DFT results

- FeCoPd4Ni5 (space group Cm), -1.5% (001) biaxial strain: r2SCAN density of states within about 0.4 eV of the Fermi level 0.831 states/eV per atom, spin polarisation near the Fermi level -66.18 %, largest spin moment on one atom 3.253 μB, energy relative to the unstrained cell 4.853 meV/atom, mean in-plane stress, positive in tension -4.253 GPa
- IrCoNi2Al4 (space group Pmm2): PBEsol density of states within about 0.4 eV of the Fermi level 0.470 states/eV per atom
- Fe3Pd2Ni (space group Imma): PBEsol density of states within about 0.4 eV of the Fermi level 0.731 states/eV per atom, spin polarisation near the Fermi level -51.13 %, shear modulus (Hill average) 90.68 GPa, Young's modulus (Hill average) 236.6 GPa, largest spin moment on one atom 2.889 μB, Poisson's ratio (Hill average) 0.304
- Sr2CaIrS6 (space group P21/c): PBEsol density of states within about 0.4 eV of the Fermi level 0.623 states/eV per atom, shear modulus (Hill average) 24.11 GPa, Young's modulus (Hill average) 63.27 GPa, Poisson's ratio (Hill average) 0.312, longitudinal speed of sound in a polycrystal 4.393 km/s, transverse speed of sound in a polycrystal 2.296 km/s
- ordered Mn2HgSe0.5Te2.5 (space group Cm), in the Cd4Hg2SeTe5 lattice: PBEsol density of states within about 0.4 eV of the Fermi level 0.240 states/eV per atom, spin polarisation near the Fermi level -51.70 %, largest spin moment on one atom 4.368 μB
- Nb3Co8Ag (space group P3m1), under 12 GPa: PBEsol density of states within about 0.4 eV of the Fermi level 1.213 states/eV per atom, spin polarisation near the Fermi level -5.65 %, largest spin moment on one atom 0.475 μB
- MnGe4 (space group Fmmm): MVS density of states within about 0.4 eV of the Fermi level 0.401 states/eV per atom, largest spin moment on one atom 2.572 μB
- mawsonite (Cu6Fe2SnS8), +1.5% (001) biaxial strain: PBEsol (remark: not the ground state) density of states within about 0.4 eV of the Fermi level 0.464 states/eV per atom, spin polarisation near the Fermi level 22.90 %, largest spin moment on one atom 2.138 μB, energy relative to the unstrained cell 2.523 meV/atom, mean in-plane stress, positive in tension 1.658 GPa
- Cu5Co7 (space group P3m1), on the lattice of Ru5Co7: r2SCAN density of states within about 0.4 eV of the Fermi level 0.721 states/eV per atom, spin polarisation near the Fermi level -59.94 %, largest spin moment on one atom 1.986 μB
- VNiAs (space group Pnma): LDA density of states within about 0.4 eV of the Fermi level 0.796 states/eV per atom
- Ga4In4As6BiSb (space group Pm): MGGAC density of states within about 0.4 eV of the Fermi level 0.044 states/eV per atom
- C14 Laves phase TaCo2, ε_[11-20] = +1.5%, uniaxial: PBEsol density of states within about 0.4 eV of the Fermi level 1.431 states/eV per atom, energy relative to the unstrained cell 3.028 meV/atom, uniaxial stress, positive in tension 5.215 GPa
- NbP (space group Pnma): LAK density of states within about 0.4 eV of the Fermi level 0.455 states/eV per atom
- tin (Sn) (space group Cmcm), -3% (001) biaxial strain: r2SCAN+D3(BJ) density of states within about 0.4 eV of the Fermi level 0.060 states/eV per atom, energy relative to the unstrained cell 19.98 meV/atom, mean in-plane stress, positive in tension -2.899 GPa
- Ti4PtNiAl6 (space group Imm2), +0.5% (001) biaxial strain: mBEEF density of states within about 0.4 eV of the Fermi level 0.665 states/eV per atom
- VMnFeMg (space group F-43m): r2SCAN-L (remark: doubtful) density of states within about 0.4 eV of the Fermi level 0.828 states/eV per atom, spin polarisation near the Fermi level -20.99 %, largest spin moment on one atom 3.431 μB
- Mg4Co8Al3Si (space group Pm-3m), in the Mg4Rh8Al3Si lattice: PBEsol (remark: doubtful) density of states within about 0.4 eV of the Fermi level 1.085 states/eV per atom
- Pt3Ni5Ge3Si5 (space group Cm): PBEsol density of states within about 0.4 eV of the Fermi level 0.310 states/eV per atom
- Pt6AgAuZn4 (space group I4/mmm): r2SCAN density of states within about 0.4 eV of the Fermi level 0.289 states/eV per atom
- GePbC2 (space group P3m1), under 4 GPa: revTPSS density of states within about 0.4 eV of the Fermi level 0.119 states/eV per atom
- 4Hb-TaS2 (space group P63/mmc), +1.5% biaxial strain in the (0001) plane, other dimensions held: LDA+SOC density of states within about 0.4 eV of the Fermi level 0.557 states/eV per atom
- MnFeCo3Ni3 (space group Cccm): r2SCAN density of states within about 0.4 eV of the Fermi level 0.658 states/eV per atom, spin polarisation near the Fermi level -55.41 %, largest spin moment on one atom 3.529 μB
- Mo4Au3O12 (space group Im-3): r2SCAN density of states within about 0.4 eV of the Fermi level 0.289 states/eV per atom
- PdCoSi4 (space group R-3m): r2SCAN density of states within about 0.4 eV of the Fermi level 0.213 states/eV per atom